Calculated properties

Ga4InHgSe8 (P-42m), -1% (001) biaxial strain by CHGNet 0.3.0 (machine-learned potential) -> volume per atom 27.1 Å³ per atom
TiB2 (R-3m) by r2SCAN -> density ρ 4.111 g cm⁻³, mean NN distance 1.921 Å, lattice parameter a 3.022 Å, c 21.30 Å, average distance from the Ti site to its 10 nearest neighbors 2.371 Å [measured: TiB2 (hexagonal, P6/mmm): density = 4520 kg/m³]
Ni2VSi3 (P-4m2) by PBEsol -> density of states within about 0.4 eV of the Fermi energy 0.662 states/eV per atom
Pu4SeS3 (Pm-3m), +0.8% (001) biaxial strain by HSEsol -> maximum local spin moment 5.130 μB
Ir2Ni4Al2C (P4/mmm) by r2SCAN -> density of states within about 0.2 eV of the Fermi energy 0.224 states/eV per atom
NiCs2BrCl5 (I4mm), (001) plane strained biaxially by +2.4%, remaining dimensions unchanged by MS0 -> calculated direct band gap 1.255 eV
GaZnMg (I4mm) by WC (remark: without LO-TO splitting) -> highest Γ-point phonon frequency 267 cm⁻¹
Sn3Br4I2 (P-3m1), +1% (0001) biaxial strain by HSE06 -> calculated direct band gap 2.629 eV
TaWIrNi5 (Amm2) by r2SCAN -> Debye characteristic temperature from elastic data 392.7 K
ZnMgC2N4 (R-3m) by PET-OMat-S (machine-learned potential) -> Voigt–Reuss–Hill shear modulus 29.51 GPa, Young's modulus (Voigt–Reuss–Hill average) 80.22 GPa, C11 127.0 GPa, C12 45.13 GPa, C13 62.90 GPa, C33 354.1 GPa
Au5Mo (P-62m), +2% (0001) biaxial strain by PBEsol -> density of states within about 0.2 eV of the Fermi energy 0.637 states/eV per atom, spin polarization near EF 15.60 %, maximum local spin moment 0.543 μB, strain energy Es 13.00 meV per atom, direction-averaged in-plane stress σip (positive for tension) 5.494 GPa
AlGa2As3 (F222) by HSE06 -> density of states within about 0.2 eV of the Fermi energy 0.295 states/eV per atom
AlCoFe2C (P4/mmm), pressurized to 1.5 GPa by LDA -> density of states within about 0.2 eV of the Fermi energy 0.947 states/eV per atom, spin polarization near EF -9.64 %, maximum local spin moment 0.212 μB
Br3F (Cmc2_1), pressurized to 4 GPa by LDA -> me* 0.46 m0
InAgOS (P2_1/c) by r2SCAN (remark: doubtful) -> onset energy of strong light absorption (abs. coeff. 10/μm) 3.108 eV, reflectivity at 589 nm 19.53 %, refractive index at 589 nm 2.566, k (589 nm) 0.196, refractive index at 193 nm 1.811, k (193 nm) 1.324
FeLaSrBaO6 (F-43m) by WC (remark: not the ground state) -> magnetic moment 0.30 Bohr magnetons per atom
perovskite strontium ferrate(IV), -1% (111) biaxial strain by PBEsol+DMFT -> largest persistent d-electron local moment in the paramagnet 3.689 μB, maximum short-time (τ = 0) d-shell moment 3.859 μB
NiAs-type ScTe (P63/mmc) by LAK -> volume per atom 26.8 Å³ per atom
C14H20MnN2S10 (P-1) by LDA+U (remark: doubtful) -> me* 3.98 m0
PuSn (Fm-3m) by LDA (remark: not the ground state) -> volume per atom 28.7 Å³ per atom
VMg2O3 (Immm), +1% strain applied along the [010] axis by PET-OMat-S+D3(BJ) (machine-learned potential) -> strain energy Es 0.968 meV per atom, uniaxial stress (+ tensile, − compressive) 3.023 GPa
SrZnF4 (Cmcm) by HSE06 -> calculated band-gap energy 6.47 eV
WHg3N4 (I-42m), -1% strain applied along the [001] axis by r2SCAN -> lattice parameter a 5.114 Å, c 9.882 Å, density ρ 10.82 g cm⁻³, mean NN distance 2.042 Å, min. N–1NN distance 1.881 Å, ⟨ε⊥⟩ 0.401 %
YLiCs2I6 (Fm-3m), +2% strain applied along the [110] axis by MS-PBEl (remark: doubtful) -> harmonic average of the effective mass of holes over crystal directions 1.108 m0